Calculated properties

Formula  Functional  Remark  Q (formation + migration) [eV]
N diffusion in bulk fcc Cu  RPBE  the same calculation in r2SCAN missed its lab check  0.86